Simulation summary

r²SCAN gives Co1 P4 Sr5 [P2₁/m, no. 11] a formation energy of -1.05 eV/atom.
r2SCAN+U gives Cu2VO3 [P21] a formation energy of -1.48 eV/atom.
r2SCAN+rVV10 predicts that CuSeS3 [P21] has a formation energy of -0.10 eV/atom.
r2SCAN+rVV10 predicts that Ac1 Ag1 Po2 [R-3m, no. 166] has a formation energy of -0.86 eV/atom.